α-Si3N4, +2.4% strain along [11-20], no Poisson relaxation by DFT-PBE => mean electron mass 0.53 electron masses [lab value: Si3N4 (amorphous): electron mass = 0.5 m_e (film, approximate value)]
AlCuAg2 in P3m1, trigonal, +1.6% strain along [11-20], no Poisson relaxation by DFT-PBEsol (remark: doubtful) => mean Fermi velocity 9.112 10⁵ m/s
AlCuNiRu in P4mm, tetragonal, +2% strain along [001], no Poisson relaxation by SevenNet-0 (machine-learned potential) (remark: doubtful: it relaxed to a cell whose proportions differ from the given one's by over 8%) => energy relative to the unstrained cell 3.365 meV/atom, uniaxial stress, positive in tension 4.181 GPa
Mn2SrBaO6 in P-6m2, hexagonal by LDA+U (remark: not the ground state) => net moment 0.60 μB per atom
In3PAs2 in P3m1 by DFT-PBE (remark: doubtful: the k-mesh, or the interpolation on it, may be too coarse) => longitudinal speed of sound in a polycrystal 3.966 km/s, transverse speed of sound in a polycrystal 2.051 km/s, elastic Debye temperature 223.6 K
Pd by DFT (r2SCAN) => density of states within about 0.2 eV of the Fermi level 2.063 states/eV per atom, mean Fermi velocity 2.924 10⁵ m/s, shear modulus (Hill average) 42.16 GPa, Young's modulus (Hill average) 117.6 GPa, elastic constant C11 217.3 GPa, elastic constant C12 171.6 GPa [lab value: shear modulus = 43 GPa (polycrystal, coarse-grained, fully dense), Young's modulus = 124 GPa (fcc), C11 = 222.13 GPa (single crystal, 293 K, ultrasonic), C12 = 176 GPa (cubic, single crystal)]
SnPbTl2I6 in P4/mmm, tetragonal by DFT-PBE (remark: without LO-TO splitting) => top optical phonon 113 cm⁻¹
Al3GaSc2N6 in P3m1, trigonal by PW91 => calculated band gap 1.08 eV
LaYSc2O6 in P4/mmm by RPBE => mean electron mass 0.80 electron masses
Ti2WTa4C7 in Cm, monoclinic by DFT (LDA) (remark: doubtful: the average over energy may be far from the value at the Fermi level itself, and can even change the other way) => density of states within about 0.4 eV of the Fermi level 0.316 states/eV per atom
HfSnO4 in Cmmm, -2% uniaxial strain along [010] by PBE0@PBE => calculated smallest direct gap 4.967 eV
NiRuGe2 in P4/mmm, tetragonal, (001)-plane biaxial strain: +3%, cell clamped out of plane by MS2 => density of states within about 0.2 eV of the Fermi level 0.598 states/eV per atom
CoFe4Mn3 in C2/m, monoclinic by DFT-PBE (remark: doubtful: it includes the strain energy of another functional's geometry) => energy of formation 0.08 eV per atom
Zn2NaKF6 in Fm-3m, cubic, P = 9 GPa by PET-OMAD-S (machine-learned potential) => volume 11.9 Å³ per atom
WHfN2 in P-6m2, hexagonal, -0.8% uniaxial strain parallel to [0001] by DFT-PBE => lowest optical phonon at the zone centre (negative if imaginary) 89.55 cm⁻¹
Co2NiSn6 in P-3m1 by vdW-DF-cx => volume 19.9 Å³ per atom
Al2Ga3P2Sb3 in Imm2, orthorhombic by PBE+D3 => volume 25.8 Å³ per atom
W2TiHfSi4 in Pmm2, orthorhombic by DFT (r2SCAN) => energy of formation -0.20 eV per atom
CrTi4C5 in R-3m, rhombohedral, -1% equibiaxial strain in (0001) by LAK => calculated band gap 0.00 eV
YGe2SbTe5 in P3m1, trigonal, +2.4% strain along [0001], no Poisson relaxation by HSE06@PBE => calculated smallest direct gap 0.916 eV
Mo3WS5Se3 in Pm, monoclinic, +1% uniaxial strain parallel to [010] by HSE06@PBE => calculated smallest direct gap 1.749 eV
GaFeCa3O6 in R-3c, rhombohedral by PBE+U => net moment 0.00 μB per atom
BiGa2Sb3Te9, 2D slab by DFT (LDA) (remark: doubtful) => ionization potential 5.21 eV
Ge3Sn in P-4m2, tetragonal, -2% equibiaxial strain in (100) by GFN1-xTB (tight binding) => volume 25.6 Å³ per atom
NaLiCu2Se2 in P4mm, +1.5% uniaxial strain along [001] by DFT-PBEsol => lattice constant a 3.901 Å, lattice constant c 6.881 Å, density 4.995 g/cm³, mean distance to the nearest neighbour 2.606 Å, shortest distance from Li to its first shell of neighbours 2.786 Å, longest distance from Li to its first shell of neighbours 3.345 Å
CoRh in Fd-3m, cubic by DFT (r2SCAN) (remark: doubtful: it includes the strain energy of another functional's geometry) => energy relative to the R-3m order -20.95 meV/atom
HfTiSi4 in F222, orthorhombic by MACE-MPA-0 (machine-learned potential) => volume 15.2 Å³ per atom
CsBr in Pm-3m, cubic, using the CsCl cell parameters by SevenNet-0 (machine-learned potential) => shear modulus (Hill average) 10.14 GPa, Young's modulus (Hill average) 26.62 GPa, elastic constant C11 36.81 GPa, elastic constant C12 17.25 GPa, elastic constant C44 10.38 GPa, Poisson's ratio (Hill average) 0.313 [lab value: unstrained CsBr (CsCl structure, Pm-3m): shear modulus = 8.81 GPa (300 K, Hill average of single-crystal constants, ultrasonic pulse); unstrained CsBr (CsCl type, Pm-3m): C12 = 8.07 GPa (single crystal, 298 K, adiabatic); unstrained CsBr (Pm-3m): Young's modulus = 22 GPa, C11 = 31 GPa (single crystal, 293 K, ultrasonic), C44 = 7.521 GPa (300 K); unstrained CsBr (cubic, Pm-3m): Poisson's ratio = 0.26 (polycrystal, 293 K)]
rhombohedral Bi2Se3 in R-3m by DFT (LDA) => energy of formation -0.32 eV per atom [lab value: formation enthalpy = -145.5 kJ/mol (298.15 K, selected average of experimental determinations)]
Na2H2OS in Pm, monoclinic, -0.8% uniaxial strain parallel to [001] by DFT (LDA) => calculated band gap 2.88 eV
FeNi2Ge in P4/mmm, +2% biaxial strain in the (001) plane, other dimensions held by DFT-PBEsol (remark: not the ground state) => mean distance to the nearest neighbour 2.541 Å, shortest distance from Ni to its first shell of neighbours 2.541 Å, longest distance from Ni to its first shell of neighbours 2.546 Å
Ta2LiKO6 in R32, rhombohedral, P = 3 GPa by DFT-PBE => volume 12.0 Å³ per atom